First-principles data

- additional H atom in a-Ru72B28, results from individual cells averaged: r²SCAN (remark: this method missed its lab check on diffusion barriers; a learned potential made the glass) zero-point correction to the solution energy at the most stable site from H2 gas 0.01 eV, ΔZPE of the permeation activation energy, from gas-phase H2 0.06 eV, quantum zero-point correction to the diffusion activation energy 0.05 eV
- additional S atom in a-Ta36Si14N50, results from individual cells averaged: r²SCAN (remark: not checked against measurements; a most stable site has a host atom moved to another place, and a lower one may have been missed; a cell of the glass isn't fully settled; a learned potential made the glass) zero-point correction to the solution energy at the most stable site (from triplet S2 gas) 0.04 eV
- additional N atom in a-Ta4N, results from individual cells averaged: r²SCAN (remark: not checked against measurements; a learned potential made the glass) zero-point correction to the solution energy at the most stable site from N2 gas 0.02 eV